DFT results

1. polar o-Hf0.5Zr0.5O2 with 3.12% of the cations replaced by Zn and 1.56% of the O sites left vacant as compensation, zero stress, one Zr16Hf15ZnO63 special quasirandom structure (SQS): DFT (r2SCAN) (remark: not checked against measurements) lattice parameter a 5.260 Å, unit-cell edge b 5.049 Å, c-axis length 5.091 Å
2. Rh [Fm-3m], self-supporting film (orientation (100), thickness 1.33 nm), thickness 7 ML, temperature 300 K, current direction [011]: RPBE on rescaled r2SCAN geometries (remark: not checked against measurements) width-normalised ballistic conductance for a chemical potential shift of -0.2 eV 32.2 G₀/nm, width-normalised ballistic conductance for a chemical potential shift of -0.1 eV 30.8 G₀/nm, width-normalised ballistic conductance for a chemical potential shift of +0.1 eV 30.3 G₀/nm, width-normalised ballistic conductance for a chemical potential shift of +0.2 eV 30.9 G₀/nm
3. a-SiO2 (4.1 Si-CH3/nm²), surface O atom (bonded to Si, and to Hf of the adsorbate; 0.5 Å below the adsorbate-free surface's top heavy atom) beside reacted HfCl4 (split into Cl3Hf (on O) and Cl (on Si)), 0.69 nm⁻² coverage: r2SCAN ΔSCF on r2SCAN+rVV10 geometries (remark: its lab check passed, but had no case like this; one small patch, and a learned potential made the glass; other products may be lower) EB(O 1s) (adsorbate-free surface E_vac = 0, calibrated to one experimental line) 536.72 eV, EB(O 1s) − EB(substrate O 1s) -0.62 eV, initial-state contribution to the substrate-referenced oxygen 1s binding-energy shift 0.02 eV, O 1s final-state shift vs. the substrate line -0.64 eV
4. abstraction SiH2(CH3)2(g) + OH(g) → SiH(CH3)2(g) + H2O(g): ωB97X-D3(BJ) ΔSr(T = 298 K, P = 1 bar) 15.8 J/(mol K), ZPE contribution to the enthalpy of reaction 8.5 kJ mol⁻¹
5. interstitial Cl in non-crystalline In-Ga oxide of metal ratio In:Ga = 1:5, EF = E_CBM, with respect to ½Cl2, site geometry at charge -1: chloride ion, d(Cl–Ga) = 2.38 and 2.56 Å: DFT (r2SCAN) (remark: a learned potential made the glass; not checked against measurements; one site in one model; includes a lasting rearrangement of the glass) formation energy at charge -1 -0.88 eV
6. BaZnPb [P63/mmc], after r2SCAN structural relaxation: hybrid DFT (HSE06) (remark: its Fermi surface is small, so slight doping could change this greatly) Sharvin conductance per unit area through the (0001) plane 0.0243 ×10¹⁵ S/m², Sharvin conductance per unit area through the (10-10) plane 0.0461 ×10¹⁵ S/m², Sharvin conductance per unit area through the (11-20) plane 0.0467 ×10¹⁵ S/m², Sharvin conductance per unit area through the (10-11) plane 0.0440 ×10¹⁵ S/m²
7. hydrogenated amorphous silicon, with 10% H (modelled as H12Si108), one NH3 molecule, at one cell's bottleneck, in a ring of 10 Si atoms, centred 1.32 Å from the nearest atom of the undisturbed glass, closest contact H to H 1.62 Å: r2SCAN+rVV10 (remark: not checked against measurements; a learned potential made the glass; for the intact gas, which may also react with the glass; a lower path may be missing) permeation barrier (highest point on the lowest-barrier path through the glass, relative to the free gas) 3.33 eV, diffusion barrier (highest point on the lowest-barrier path through the glass, relative to the lowest-energy site) 4.60 eV, zero-point vibrational energy correction to the permeation barrier height 0.10 eV
8. gas-phase reaction HfCp2Cl2 + Si(NH2)3 → HfCp2Cl + SiCl(NH2)3, second reactant: a molecular model of a K centre, which is a threefold Si with an unpaired electron; surface modeled: silicon nitride: PBE0-D3(BJ)//ωB97X-D3(BJ) (remark: not checked against measurements; strong spin-orbit coupling is left out) ΔH of reaction at 298 K -44.4 kJ mol⁻¹
9. Mo(110)-(2×1)-O (0.5 ML, threefold hollow sites) after adsorption of 14.3 F atoms/nm², 1.12 nm² surface cell: rev-vdW-DF2//r2SCAN+rVV10 (remark: a rebuilt layer, which a real surface needn't reach; r2SCAN+rVV10 missed its lab check on level shifts) electron work function 6.73 eV, work function change relative to the unmodified surface 1.40 eV
10. zinc-blende GaAs [F-43m], vacancy of Ga next to interstitial H, charge -2, atom: As with 1 H at 1.51 Å and 3 Ga at 2.45 Å, 1.5 Å from the defect: HSE06 ΔSCF on r2SCAN geometries (remark: such values missed their lab check; one k-point can split like atoms by about 0.3 eV) binding-energy shift of the As 3d photoemission peak from its position in the defect-free material -0.10 eV
11. bare α-Al2O3(0001), reaction AlCl3* + NH3(g) → AlCl3(NH3)* at a top Al atom (originally bonded to 3 O), 1.37 nm² cell: ωB97M-V//r2SCAN+rVV10 (remark: not checked against measurements; a state may be metastable) ΔE_uptake of the ligand 1.09 eV
12. the reaction SiCl2CH3* → CH3* + SiCl2* on Co(0001): rev-vdW-DF2 transition-state C–Si bond length for the bond being broken 2.23 Å, abs(ν_imag) at the TS, rigid slab 187 cm^-1, net Bader charge on the adsorbate in the activated complex -0.14 e, zero-point vibrational energy correction to the forward reaction barrier -0.05 eV
13. wurtzite GaN with Ca on 12.5% of the cation sites and compensating vacancies on 4.17% of the N sites, unstressed single-domain crystal, disorder represented by a single Ga42Ca6N46 quasirandom cell: hybrid DFT (HSE06) (remark: not checked against measurements) C11 257 GPa, C12 104 GPa, C13 93 GPa, C33 269 GPa, C44 72 GPa
14. hydroxylated m-ZrO2(-111) surface (4.5 bridging OH/nm²), reaction O-H* + MoO2Cl2 → O-MoO2Cl* + HCl at a full inhibitor layer of acetic acid (bound by AcOH + OH* → C2H3O2* + H2O; 4.5 per nm²), less one molecule per cell,, 1.33 nm² supercell, gas pressure 10 Pa: transition-state theory on ωB97M-V//r2SCAN+rVV10 (remark: not checked against measurements; with estimated vibrations) common logarithm of the net per-site reaction rate in s⁻¹ at 250 °C, competition from other reactions ignored -0.1, common logarithm of the net per-site reaction rate in s⁻¹ at 400 °C, competition from other reactions ignored 2.8, common logarithm of the net per-site reaction rate in s⁻¹ at 550 °C, competition from other reactions ignored 3.6
15. SrTiO3 (perovskite, 4 f.u. cell, 1 Ba in place of Sr), (001) film at +2% biaxial strain, space group Pmm2, pseudocubic axes a ≤ b, single domain at 0 K and fixed strain: r2SCAN+rVV10 with PBEsol's Born charges and ε∞ (remark: this method missed its lab check; functionals give different space groups; for one orientation of the dopants; the cell is polar, so this may be a frozen ferroelectric's response; omits the quantum motion that keeps real SrTiO3 non-polar) mean zero-frequency dielectric permittivity ε(0) 68.0, static dielectric constant perpendicular to the film 99.7, a-axis static dielectric constant 52.2, static relative permittivity along the b axis 52.2, c-axis static κ 99.7
16. the gas-phase dissociative ionization e⁻ + SiCl3(OCH2CF3) → SiCl2(OCH2CF3)⁺ (rearranged) + Cl + 2 e⁻: r2SCAN-D4//ωB97X-D3(BJ) (remark: not checked against measurements) thermochemical threshold at 0 K 11.36 eV
17. TiN [Fm-3m], vacancy-assisted Mn migration, occupying the N lattice site, associated with a missing N atom: PBEsol on r2SCAN geometries (remark: the same calculation in r2SCAN missed its lab check) Q at fixed vacancy concentration 2.22 eV
18. extra O atom at an interstitial site near the amorphous HfO2/amorphous InGaZn4O7 interface, a-HfO2 side, 4.3 Å from interface 1, nearest neighbors 2 Hf and 1 O (q = +2), 3 Hf (q = -2): hybrid DFT (HSE06) (remark: one site in one model) integrated spin density in charge state +2 0.00 Bohr magnetons, minimum bond length at the O atom (O–O bond), charge state +2 1.432 Å, intrinsic atomic orbital (IAO) partial charge of O in charge state +2 -0.40 e
19. Si3Ge (P-4m2) with 12.5% P occupancy of the Ge sites (dopant density 1.5×10²¹ cm⁻³), ordered alloy, periodically repeated neutral dopants, lattice constants fixed at the undoped r2SCAN values, no SOC: HSE06 on r2SCAN geometries (remark: this method missed its lab check) Drude effective mass of the dopant-free host with as many conduction electrons, modelled with rigid bands 0.446 m_e, unscreened plasmon energy of the undoped host at matched electron density in the rigid-band approximation (RBA) 2.16 eV
20. amorphous Si3N4 with 4.3 NH2 and 4.3 NH per 100 Å² of surface, reaction HfI4 → HfI3* + I*, 1.16 nm² supercell, gas pressure 10 Pa: transition-state theory on r2SCAN+rVV10 (remark: this method missed its lab check on sticking probabilities; includes a surface proton's move; its edge-sharing tetrahedra may be unusually reactive; one patch of a glass that a learned potential made; the saddle may be that of another motion; the slab has a lower form; with estimated vibrations) log10 of the pre-exponential factor for the reaction from the adsorbed state in s⁻¹ at 250 °C 11.8, decadic logarithm of the rate coefficient in s⁻¹ for reaction out of the adsorbed state at 250 °C -5.3
21. amorphous InGaZnO4 (cooled at 270 K/ps), O atom (bonded to 2 Ga and 1 Zn; 2.54 Å from the defect) at an O vacancy holding one H (charge +1; as H on metal; the missing O was bonded to 1 In, 1 Ga and 1 Zn; nearest metals Ga at 2.0 Å, In at 2.1 Å, Zn at 2.7 Å, In at 3.1 Å and Ga at 3.4 Å): DFT (r2SCAN) (remark: such values missed their lab check; a learned potential made the glass) ¹⁷O quadrupolar coupling constant C_Q 5.82 MHz, asymmetry parameter of the nuclear quadrupole interaction 0.66
22. AlMe3 adsorbed on bare cubic TaN(100), distorted, coverage 0.65 per nm², intact: RPA@PBEsol//r2SCAN+rVV10 (remark: not checked against measurements; the thin slab distorts; counts from the monomer, though the vapour can be largely dimers; the surface is metastable, as it has a lower form) E_ads (negative for stable adsorption) -2.01 eV
23. SiHCl2 adsorbed on Si-terminated tetragonal MoSi2(112) precovered with 4.0 N(CH3)2 per nm², surface cell area 1.24 nm²: r2SCAN+rVV10//rev-vdW-DF2 (remark: the same calculation in rev-vdW-DF2 missed its lab check on clean surfaces) formation energy w.r.t. HCl(g) + SiH4(g) + H2(g) -2.00 eV
24. SiC [F-43m], Cu interstitial at the (111) CTB, twinned by rotation, not reflection, net charge +1: HSE06 on r2SCAN geometries (remark: not checked against measurements) minimum segregation energy over sites in the planar fault, for the side of the polar fault on which the defect has the lower energy, negative if bound to the fault 0.124 eV, dopant segregation energy at the most favorable site near the fault, taken from the side of the polar fault with the lower dopant energy, negative values meaning segregation is favored 0.020 eV
25. polar o-ZrO2 with 6.25% of the cations replaced by Y and 1.56% of the O sites left vacant as compensation, (001) layer under equibiaxial strain of 0%, one Zr30Y2O63 special quasi-random cell, domain-wall-free polarization reversal through the tetragonal phase: DFT-PBEsol (remark: the same calculation in r2SCAN+rVV10 missed its lab check; real films switch at far lower fields) homogeneous-switching coercive field from the path's steepest slope, forward 7.6 MV/cm, intrinsic Ec from the steepest slope of the path (backward) 5.5 MV/cm
26. substitutional zirconium on an ruthenium site in a-Ru50Ta50, site-averaged: PBEsol on r2SCAN geometries (remark: not checked against measurements; a learned potential made the glass; some hops differ from the host atom's; only 2 sites gave a value; sites were chosen for an easy hop of the host's atom) attractive interaction energy with a neighbouring Ru vacancy (negative if repulsive) 0.51 eV
27. AlN, diffusion of interstitial Mn, path: the lowest for long-range travel within one plane, charge +2: hybrid DFT (HSE06) (remark: the supercell may bias an open shell's anisotropy; not checked against measurements) ΔP_min, lowest principal value of the transition-state elastic dipole tensor less the orientational average of the ground-state one (P > 0 for expansion) -1.7 eV, second-largest eigenvalue of the migration dipole tensor P_sad − ⟨Pgs⟩, ground state averaged over its orientations, positive sign for dilation -1.6 eV, largest principal value of the saddle-point elastic dipole tensor relative to the orientationally averaged ground-state dipole tensor (positive for lattice expansion) 10.1 eV
28. cadmoselite (CdSe), As atom occupying a Cd lattice site: hybrid DFT (HSE06) (remark: a further charge may be stable) minimum stable charge q_min 0.00 e
29. the gas-phase dissociation MoF5(OH)⁺ → MoF4(OH) + F⁺: ωB97M-V//ωB97X-D3(BJ) (remark: not checked against measurements) ΔE_diss(0 K) 9.01 eV
30. loss of H⁻ from HSO2 on gas-phase electron attachment to leave neutral SO2: PBE0-D3(BJ)//ωB97X-D3(BJ) (remark: not checked against measurements) thermochemical threshold at 0 K 0.36 eV
31. amorphous In-Ga-Zn oxide (In:Ga:Zn = 2:1:1), In atom (bonded to 5 O; 3.21 Å from the defect) at interstitial H (charge -1; as H on metal; nearest metals Zn at 1.5 Å, Ga at 2.1 Å, In at 2.6 Å, In at 3.2 Å and Ga at 3.5 Å): HSE06 on r2SCAN geometries (remark: such values missed their lab check, which had only other elements; a learned potential made the glass; usually not the lowest form at this charge) ¹¹⁵In quadrupolar coupling constant C_Q -268 MHz
32. uncovered (111) face of copper, C atom (bonded to 3 F and C; one of 2 alike) of intact adsorbed hexafluoroacetylacetone (enol), 1.14 nm⁻² coverage: r2SCAN on r2SCAN+rVV10 geometries ground-state Bader charge of C 1.81 e, Bader charge of C with the core hole (hole charge included) 0.82 e, gain in QTAIM electron population of the adsorbate due to the core hole (exaggerates the charge transfer) 0.62, range (max − min) of C 1s shifts over like atoms in the initial-state approximation 0.28 eV